At the transition-state theory on HSE06-D3(BJ)//r2SCAN+rVV10 level, the reaction [C6H5N]H* + HfCl4 → [C6H5N]HfCl3* + HCl at a full inhibitor layer of aniline (bound by aniline → C6H6N* + H*; 1.7 per nm²), less one molecule per cell, on bare amorphous HfO2 surface (1.19 nm² cell, gas at 10 Pa) (remark: not checked against measurements; from a constrained structure, not a true saddle; one patch of a glass that a learned potential made; the reference layer relaxed to a lower form; the true top may be higher; with estimated vibrations) shows an Arrhenius activation energy at 250 °C, relative to the adsorbed state of 1.95 eV, a log10 of the rate constant from the adsorbed state in s⁻¹ at 250 °C of -5.7 and a log10 of the reactive sticking probability at 250 °C of 0.0.
According to transition-state theory on rev-vdW-DF2//r2SCAN+rVV10, the reaction Ru(PhEt)(Et-chd) → Ru(PhEt)* + Et-chd (with further changes of bonds; Ru(PhEt)(Et-chd) = (1-ethyl-1,4-cyclohexadiene)(ethylbenzene)ruthenium) on hydroxylated α-cristobalite SiO2(101) (4.9 single silanols/nm²) (1.63 nm² cell, gas at 10 Pa) (remark: this method missed its lab check on sticking probabilities; a lower path may exist; other bonds change too; the saddle covers only part of the step; the saddle may be that of another motion; with estimated vibrations) has an Arrhenius activation energy at 250 °C, relative to the adsorbed state of 1.80 eV, a log10 of the rate constant from the adsorbed state in s⁻¹ at 250 °C of -4.6, a log10 of the rate constant of the reverse reaction in s⁻¹ at 250 °C of 8.7 and a log10 of the reactive sticking probability at 250 °C of -16.5.
At the transition-state theory on r2SCAN+rVV10 level, the reaction [CH3O]* + Ru(tmm)(CO)3 → [CH3O]Ru(tmm)(CO)2* + CO (Ru(tmm)(CO)3 = tricarbonyl(trimethylenemethane)ruthenium) at a full inhibitor layer of trimethoxy(phenyl)silane (bound by SiPh(OMe)3 → SiC8H11O2* + CH3O*; 1.1 per nm²) on bare TiN(100) (1.78 nm² cell, gas at 10 Pa) (remark: not checked against measurements; from a constrained structure, not a true saddle; with estimated vibrations) shows an Arrhenius activation energy at 250 °C, relative to the adsorbed state of 1.90 eV, a log10 of the frequency factor for reaction of the adsorbed molecule in s⁻¹ at 250 °C of 13.1, a log10 of the rate constant from the adsorbed state in s⁻¹ at 250 °C of -5.2, a log10 of the rate constant of the reverse reaction in s⁻¹ at 250 °C of 2.9 and a log10 of the reactive sticking probability at 250 °C of -16.5.